DFT results

## stepped Rh(211) with one Rh atom at a depth of 2.2 Å replaced by Ta
r2SCAN+rVV10 on rescaled rev-vdW-DF2 geometries results
remark: the same calculation in rev-vdW-DF2 missed its lab check on pure metals; the slab may have a lower magnetic state
E_f(Ta_Rh) with respect to solid Ta and Rh: -2.49 eV
solute segregation energy (zero at the corresponding site 4.5 Å deep, negative where this site is more stable): -0.54 eV

## Al/Co-terminated CoAl(110) with one outermost Al atom replaced by In
rev-vdW-DF2 results
remark: this method missed its lab check on pure metals
ΔE_sub (In from InH3(g) − 3/2 H2(g), Al to Al(s)): -1.62 eV
solute segregation energy (zero at the corresponding site 4.1 Å deep, negative where this site is more stable): -1.68 eV

## one Rh atom filling a single Cu vacancy 1.0 Å beneath the Al-terminated (001) facet of CuAl2 (θ)
r2SCAN+rVV10 on rescaled rev-vdW-DF2 geometries results
remark: the same calculation in rev-vdW-DF2 missed its lab check on pure metals
E_f(Rh_Cu) with respect to solid Rh and Cu: -1.95 eV
solute segregation energy (zero at the corresponding site 3.5 Å deep, negative where this site is more stable): -0.18 eV

## single boron atom substituted into the copper lattice 5.4 Å beneath the (100) face
r2SCAN+rVV10 on rescaled rev-vdW-DF2 geometries results
remark: the same calculation in rev-vdW-DF2 missed its lab check on pure metals
ΔE_sub (B from BH3(g) − 3/2 H2(g), Cu to Cu(s)): 0.78 eV

## substitutional Sn on one Si site 4.4 Å below the Si-terminated (112) surface of tetragonal MoSi2
r2SCAN+rVV10 on rescaled rev-vdW-DF2 geometries results
remark: the same calculation in rev-vdW-DF2 missed its lab check on pure metals
formation energy of substitutional Sn on the Si site (relative to bulk solid α-Sn and Si): 1.89 eV

## stepped Ir(211) with one Ir atom at a depth of 4.6 Å replaced by Cu
rev-vdW-DF2 results
remark: this method missed its lab check on pure metals
E_f(Cu_Ir) with respect to solid Cu and Ir: 0.59 eV

## Cu in place of one Ta atom 4.6 Å below the Ta(110) surface
RPBE on rescaled rev-vdW-DF2 geometries results
remark: the same calculation in rev-vdW-DF2 missed its lab check on pure metals
E_f(Cu_Ta) with respect to solid Cu and Ta: 0.62 eV

## As in place of one Co atom 4.3 Å below the Co/Si-terminated CoSi(100) surface
r2SCAN+rVV10 on rescaled rev-vdW-DF2 geometries results
remark: the same calculation in rev-vdW-DF2 missed its lab check on pure metals; the slab may have a lower magnetic state; the clean slab may be magnetic
substitution energy ΔE_sub (As source: AsH3 gas minus 3/2 H2, Co sink: bulk ferromagnetic Co): 4.14 eV

## Ti in place of one Al atom 4.2 Å below the Al/Ru-terminated RuAl(110) surface
BEEF-vdW on rescaled rev-vdW-DF2 geometries results
remark: the same calculation in rev-vdW-DF2 missed its lab check on pure metals
E_f(Ti_Al) with respect to solid Ti and Al: -0.54 eV

## Al/Ni-terminated NiAl(110) with one outermost Al atom replaced by Sc
BEEF-vdW on rescaled rev-vdW-DF2 geometries results
remark: the same calculation in rev-vdW-DF2 missed its lab check on pure metals
E_f(Sc_Al) with respect to solid Sc and Al: -0.26 eV
solute segregation energy (zero at the corresponding site 4.2 Å deep, negative where this site is more stable): -0.78 eV

## single copper atom substituted into the platinum lattice 2.3 Å beneath the (111) face
r2SCAN+rVV10 on rescaled rev-vdW-DF2 geometries results
remark: the same calculation in rev-vdW-DF2 missed its lab check on pure metals
E_f(Cu_Pt) with respect to solid Cu and Pt: -0.68 eV
solute segregation energy (zero at the corresponding site 4.6 Å deep, negative where this site is more stable): -0.06 eV

## Si-terminated PtSi(011) surface with one Si atom at 5.1 Å depth replaced by S, axis convention b < a < c
rev-vdW-DF2 results
remark: this method missed its lab check on pure metals
reaction energy for substituting S for Si, consuming H2S(g) and releasing H2(g) and Si(s): 1.76 eV

## Rh atom occupying an Ta site in amorphous Ta39Al14N47, site average
RPBE on r2SCAN geometries results
remark: not checked against measurements; a learned potential made the glass
substitutional defect formation energy (bulk Rh and bulk Ta reservoirs): 1.28 eV

## Cu in place of one Ti atom 4.2 Å below the Al-terminated γ-TiAl(110) surface, indices of the four-atom cell
rev-vdW-DF2 results
remark: this method missed its lab check on pure metals
E_f(Cu_Ti) with respect to solid Cu and Ti: 0.54 eV

## single molybdenum atom substituted into the ruthenium lattice 2.3 Å beneath the (10-11) face
rev-vdW-DF2 results
remark: this method missed its lab check on pure metals
E_f(Mo_Ru) with respect to solid Mo and Ru: -0.53 eV
solute segregation energy (zero at the corresponding site 4.4 Å deep, negative where this site is more stable): -0.24 eV

## Si in place of one Ti atom 4.6 Å below the Si/Ti-terminated C54-TiSi2(131) surface, indexed with a < b < c
rev-vdW-DF2 results
remark: this method missed its lab check on pure metals
E_f(Si_Ti) with respect to solid Si and Ti: 3.81 eV